{"compound": "TiTaGaC", "space_group": "P6₃mc, no. 186", "method": "PBE", "formation energy per atom [eV atom⁻¹]": -0.70}
{"compound": "YScAl₂O₆", "space_group": "Pmc2₁, no. 26", "method": "PBE", "volume [Å³ per atom]": 10.0}
{"compound": "PdPt₂Cl₆", "space_group": "C2/m, no. 12", "method": "r²SCAN+rVV10", "formation energy per atom [eV atom⁻¹]": -0.61}
{"compound": "Sr2LaFe3O9", "space_group": "P-3m1", "method": "r²SCAN+U", "remark": "the magnetic order is undecided", "magnetic moment per atom [μB/atom]": 0.00}
{"compound": "LaSi2", "space_group": "P42/mmc", "method": "r²SCAN", "formation energy per atom [eV atom⁻¹]": -0.69, "lab value": "LaSi2 (I41/amd): formation enthalpy -183 kJ/mol (298 K)"}
{"compound": "AgPt₃O₆", "space_group": "Cmmm, no. 65", "method": "r²SCAN", "density [g cm⁻³]": 11.21, "energy relative to competing phases [meV per atom]": -17, "E_coh [eV atom⁻¹]": 4.28, "total density of states (TDOS) at E_F [per eV per atom]": 0.24}
{"compound": "Hf₂Rh₄GaSb", "space_group": "P4/mmm, no. 123", "method": "r²SCAN", "density [g cm⁻³]": 12.44, "energy relative to competing phases [meV per atom]": 106, "E_coh [eV atom⁻¹]": 5.84, "total density of states (TDOS) at E_F [per eV per atom]": 0.57}
{"compound": "NaCaSb", "space_group": "Pnma, no. 62", "method": "r²SCAN", "magnetic moment per atom [μB/atom]": 0.00}
{"compound": "CsMnTcF₆", "space_group": "Imma, no. 74", "method": "r²SCAN", "current spin polarization along the optimal direction [%]": 0.0, "maximum altermagnetic splitting ΔE_max [eV]": 0.00, "mean altermagnetic spin-splitting energy ⟨ΔE⟩ [eV]": 0.000}
{"compound": "Cs₂LiAs₇", "space_group": "P2₁, no. 4", "method": "r²SCAN+rVV10", "formation energy per atom [eV atom⁻¹]": -0.46}
{"compound": "Rb₃NiCl₅", "space_group": "P6₃/mcm, no. 193", "method": "r²SCAN+U", "remark": "the magnetic order is undecided", "maximum on-site magnetic moment [Bohr magnetons]": 1.70, "saturation magnetization [T]": 0.09, "energy by which FM order is favored over the best competing order [meV per magnetic atom]": 0.0}
{"compound": "CsLuO₂", "space_group": "R3̄m, no. 166", "method": "G0W0 with the Bethe-Salpeter equation (from r²SCAN)", "remark": "estimated for the indirect exciton, with the direct one at 4.48 eV", "calculated optical bandgap at the G0W0/BSE level [eV]": 4.13}